First-principles data

polar orthorhombic (Pca21) ZrO2 with Ce on 6.25% of the cation sites, (111) film at +3% biaxial strain, one quasi-random Zr30Ce2O64 cell, single domain, axis 1 the long one and 3 along the polarization as counted from fluorite by r²SCAN+rVV10 (remark: not checked against measurements) → piezoelectric constant d33,f of a clamped film (along its normal) 1.75 pm/V
wurtzite beryllium monoxide (P63mc), H at an interstitial site (H_i), minimum-energy geometry along the jump path by DFT-PBEsol (remark: a rival form or path lies close; not checked against measurements) → relaxation volume (charge +1, Fermi level at the valence band top) 4.7 Å³, relaxation volume (charge +1, Fermi level at the conduction band bottom) 12.4 Å³
wurtzite AlN alloyed with Y at 8.33% of the cation sites, (0001) film, -3% biaxial strain, one Al44Y4N48 SQS by r²SCAN+rVV10 (remark: not checked against measurements) → static permittivity perpendicular to c (at fixed strain) 8.13, static permittivity along c (at fixed strain) 9.61
SiCH3 adsorbate on the Co/Si-terminated CoSi2(110) facet by optB88-vdW//rev-vdW-DF2 (remark: the same calculation in rev-vdW-DF2 missed its lab check) → formation energy (against CH4(g), SiH4(g) and H2(g)) -0.49 eV